Calculated properties

| Formula | Method | Remark | Result |
|---|---|---|---|
| one Xe atom on free-standing monolayer h-BN with a six-atom hole (one ring) whose 6 rim atoms each carry one H | transition-state theory on rev-vdW-DF2 on r²SCAN+rVV10 geometries | not checked against measurements; rough, by a factor of ten or more; no tunnelling | log₁₀ of the per-pore translocation rate in s⁻¹ from gas at 25 °C and 1 bar -39.2; log₁₀ of the per-pore translocation rate in s⁻¹ from gas at 400 °C and 1 bar -14.1 |
| one H2 molecule on unsupported monolayer h-BN containing a four-vacancy cluster (one N site and its three first neighbors) with substitutional O at its 6 edge sites | transition-state theory on HSE06-D3(BJ) on r²SCAN+rVV10 geometries | not checked against measurements; rough, by a factor of ten or more; no tunnelling | log₁₀ of the per-pore translocation rate in s⁻¹ from gas at 25 °C and 1 bar 2.0; log₁₀ of the per-pore translocation rate in s⁻¹ from gas at 400 °C and 1 bar 5.2 |
| single B atom on freestanding pristine hexagonal 2L-SiO2 | transition-state theory on HSE06-D3(BJ) on r²SCAN+rVV10 geometries | not checked against measurements; rough, by a factor of ten or more; no tunnelling | decadic logarithm of the rate coefficient in s⁻¹ for surmounting the through-sheet barrier from the landing site at 25 °C 8.5; decadic logarithm of the rate coefficient in s⁻¹ for surmounting the through-sheet barrier from the landing site at 400 °C 10.6 |
| atomic chlorine (one atom) on a pristine freestanding monolayer h-BN nanosheet | transition-state theory on rev-vdW-DF2 on r²SCAN+rVV10 geometries | not checked against measurements; bonds of the sheet break open; the atom probably desorbs more easily than it passes; rough, by a factor of ten or more; no tunnelling | decadic logarithm of the rate coefficient in s⁻¹ for surmounting the through-sheet barrier from the landing site at 25 °C -141.0; decadic logarithm of the rate coefficient in s⁻¹ for surmounting the through-sheet barrier from the landing site at 400 °C -56.2 |
| one Ar atom on free-standing monolayer h-BN with a four-atom hole (one N and its three neighbours) whose 6 rim atoms each carry one H | transition-state theory on r²SCAN+rVV10 | not checked against measurements; rough, by a factor of ten or more; no tunnelling | log₁₀ of the per-pore translocation rate in s⁻¹ from gas at 25 °C and 1 bar -22.8; log10(A/s⁻¹) for barrier crossing through the sheet, per pore, from the gas at 1 bar and 25 °C 5.6; log₁₀ of the per-pore translocation rate in s⁻¹ from gas at 400 °C and 1 bar -6.7; log10(A/s⁻¹) for barrier crossing through the sheet, per pore, from the gas at 1 bar and 400 °C 5.8 |
| one Ne atom on free-standing graphene with a divacancy whose 4 rim atoms are replaced by O | transition-state theory on r²SCAN+rVV10 | not checked against measurements; rough, by a factor of ten or more; no tunnelling | log₁₀ of the per-pore translocation rate in s⁻¹ from gas at 25 °C and 1 bar -38.3; log10(A/s⁻¹) for barrier crossing through the sheet, per pore, from the gas at 1 bar and 25 °C 5.4; log₁₀ of the per-pore translocation rate in s⁻¹ from gas at 400 °C and 1 bar -13.7; log10(A/s⁻¹) for barrier crossing through the sheet, per pore, from the gas at 1 bar and 400 °C 5.7 |
| one He atom + pristine 1L-MoS2 (1H phase, no substrate) | transition-state theory on RPBE-D3(0) on r²SCAN+rVV10 geometries | not checked against measurements; rough, by a factor of ten or more; no tunnelling | log₁₀ of the per-pore translocation rate in s⁻¹ from gas at 25 °C and 1 bar -87.6; log₁₀ of the per-pore translocation rate in s⁻¹ from gas at 400 °C and 1 bar -35.1 |
| one Kr atom on free-standing graphene with a six-atom hole (one ring) whose 6 rim atoms are replaced by N | transition-state theory on rev-vdW-DF2 on r²SCAN+rVV10 geometries | not checked against measurements; rough, by a factor of ten or more; no tunnelling | log₁₀ of the per-pore translocation rate in s⁻¹ from gas at 25 °C and 1 bar -15.1; log₁₀ of the per-pore translocation rate in s⁻¹ from gas at 400 °C and 1 bar -3.4 |
| one H2 molecule on free-standing graphene with a 21.8° tilt boundary of pentagons and heptagons | transition-state theory on r²SCAN+rVV10 | not checked against measurements; rough, by a factor of ten or more; no tunnelling | log₁₀ of the per-pore translocation rate in s⁻¹ from gas at 25 °C and 1 bar -126.6; log10(A/s⁻¹) for barrier crossing through the sheet, per pore, from the gas at 1 bar and 25 °C 0.0; log₁₀ of the per-pore translocation rate in s⁻¹ from gas at 400 °C and 1 bar -52.7; log10(A/s⁻¹) for barrier crossing through the sheet, per pore, from the gas at 1 bar and 400 °C 3.3 |
| one He atom on free-standing monolayer 1H-WS2 with two S vacancies, one in each face and as close as they can be | transition-state theory on HSE06-D3(BJ) on r²SCAN+rVV10 geometries | not checked against measurements; bonds of the sheet break open; rough, by a factor of ten or more; no tunnelling | log₁₀ of the per-pore translocation rate in s⁻¹ from gas at 25 °C and 1 bar -74.5; log₁₀ of the per-pore translocation rate in s⁻¹ from gas at 400 °C and 1 bar -29.3 |
| one Ar atom on free-standing graphene with a divacancy whose 4 rim atoms are replaced by N | transition-state theory on RPBE-D3(0) on r²SCAN+rVV10 geometries | not checked against measurements; rough, by a factor of ten or more; no tunnelling | log₁₀ of the per-pore translocation rate in s⁻¹ from gas at 25 °C and 1 bar -100.9; log₁₀ of the per-pore translocation rate in s⁻¹ from gas at 400 °C and 1 bar -41.5 |
| one S atom on free-standing pristine hexagonal bilayer SiO2 | transition-state theory on RPBE-D3(0) on r²SCAN+rVV10 geometries | not checked against measurements; the atom probably desorbs more easily than it passes; rough, by a factor of ten or more; no tunnelling | decadic logarithm of the rate coefficient in s⁻¹ for surmounting the through-sheet barrier from the landing site at 25 °C -5.8; decadic logarithm of the rate coefficient in s⁻¹ for surmounting the through-sheet barrier from the landing site at 400 °C 3.5 |
| one Ar atom on free-standing pristine monolayer 1H-MoS2 | transition-state theory on RPBE-D3(0) on r²SCAN+rVV10 geometries | not checked against measurements; rough, by a factor of ten or more; no tunnelling | log₁₀ of the per-pore translocation rate in s⁻¹ from gas at 25 °C and 1 bar -222.8; log₁₀ of the per-pore translocation rate in s⁻¹ from gas at 400 °C and 1 bar -95.7 |